First-principles data

Q: What does r2SCAN meta-GGA give for Ni₃Ga₂Ge in No. 12?
A: The cell volume per atom is 13.4 A^3/atom.

Q: What does r2SCAN meta-GGA give for Zn₃PtO₅ in No. 31?
A: The cell volume per atom is 11.3 A^3/atom.

Q: What does r2SCAN meta-GGA give for PdRuMoO₆ in No. 1?
A: The cell volume per atom is 11.5 A^3/atom.

Task: estimate the r2SCAN+rVV10 result for NiGa₂Nb₈Te₈ in No. 23.
Answer: cell volume per atom 24.5 A^3/atom

Q: What does r2SCAN meta-GGA give for AgAlTi₂O₆ in No. 11?
A: The cell volume per atom is 11.6 A^3/atom.

Q: What does r2SCAN meta-GGA give for Ti7Si3 in Fmmm?
A: The cell volume per atom is 15.7 A^3/atom.

Q: What does r2SCAN meta-GGA give for AlBN₂ in No. 14?
A: The cell volume per atom is 9.6 A^3/atom.

Task: estimate the r2SCAN meta-GGA result for Mn₂W₂O₉ in No. 59.
Answer: cell volume per atom 13.9 A^3/atom